BaMgF4 [Cmc21], interstitial F / r2SCAN with HSE06 band edges / number of unpaired electrons (q = +1): 0.00 / number of unpaired electrons (q = 0): 1 / number of unpaired electrons (q = -1): 0.00